Simulation summary

| Crystal | System | Theory | Remark | Initial-state O 1s binding-energy shift from the perfect crystal (mean over 2 atoms 2.3 Å from the defect's centre, the lower in value of 2 sorts there) [eV] | Initial-state O 1s binding-energy shift from the perfect crystal (one atom 2.3 Å from the defect's centre, the higher in value of 2 sorts there) [eV] | Initial-state O 1s binding-energy shift from the perfect crystal (mean over 2 atoms 3.1 Å from the defect's centre) [eV] | Initial-state O 1s binding-energy shift from the perfect crystal (mean over 2 atoms 3.3 Å from the defect's centre) [eV] |
|---|---|---|---|---|---|---|---|
| wurtzite beryllium monoxide | F(O)–V(Be) center, charge -1 | r2SCAN meta-GGA | such values missed their lab check | -2.29 | -2.20 | -0.24 | -0.23 |